scandium monotelluride [P6$_{3}$/mmc, hexagonal] by Eliashberg theory (on r2SCAN's linear response, with PBEsol's spin-orbit correction) → λ⟨ω²⟩ 108.9 meV², ω$_{log}$ (r2SCAN, with any SOC correction) 13.4 meV
Cu$_{6}$Zn$_{2}$Ge [P$\bar{1}$, triclinic] by r²SCAN → λ⟨ω²⟩ 84.5 meV², logarithmic average phonon frequency ω$_{log}$ in r2SCAN 13.4 meV
TaTc [Pm$\bar{3}$m, cubic] by r²SCAN → λ⟨ω²⟩ 67.1 meV², logarithmic average phonon frequency ω$_{log}$ in r2SCAN 21.1 meV
Pd4Se [P-421c] by r²SCAN → λ⟨ω²⟩ 60.4 meV², ω$_{log}$ (r2SCAN, with any SOC correction) 11.7 meV
La$_{2}$Zn$_{5}$Ga$_{3}$ [Ibam, orthorhombic] by r²SCAN → λ⟨ω²⟩ 79.8 meV², logarithmic average phonon frequency ω$_{log}$ in r2SCAN 12.3 meV
Sc6Ru5 [Immm] by r²SCAN → λ⟨ω²⟩ 109 meV², ω$_{log}$ (r2SCAN, with any SOC correction) 15.0 meV
Th$_{2}$Rh$_{2}$Pb [P4/mbm, tetragonal] by Eliashberg theory (on r2SCAN's linear response, with PBEsol's spin-orbit correction) → λ⟨ω²⟩ 46.8 meV², ω$_{log}$ (r2SCAN, with any SOC correction) 8.5 meV
Zr$_{3}$Ru$_{4}$In [R$\bar{3}$m, rhombohedral] by r²SCAN → λ⟨ω²⟩ 95.2 meV², ω$_{log}$ (r2SCAN, with any SOC correction) 17.6 meV